First-principles data

Measurements on the (111) surface of Cu (Fm-3m) find a work function of 4.94 eV (single crystal, (111) face, clean surface).
Q: What does PBEsol+D3 give for the copper (111) surface in Fm-3m (thickness t = 6.3 Å)?
A: The work function Φ is 4.58 eV.

Task: estimate the rSCAN result for the ordered MgS0.75Te0.25 (11-20) surface in P3m1 (thickness t = 6.2 Å).
Answer: calculated min. direct gap 3.122 eV

Task: estimate the PET-OMat-S (machine-learned potential) result for a neutral Mg vacancy in Cd4Mg2S3Se3 in P-3m1 (36-atom cell, from the pure elements).
Answer: energy of formation 3.72 eV

Task: estimate the PET-OMAD-S+D3(BJ) (machine-learned potential) result for a two-dimensional crystal of monoclinic indium monoselenide (3 monolayers).
Answer: cleavage energy 0.89 J/m²